Simulation summary

dicalcium cuprate (Ca2CuO3) (Immm), Cl at the O position (next to 2 Cu), site fraction 1/15 / HSE12s (remark: doubtful: the cell isn't fully relaxed) / density of states within about 0.4 eV of the Fermi energy 0.009 states/eV per atom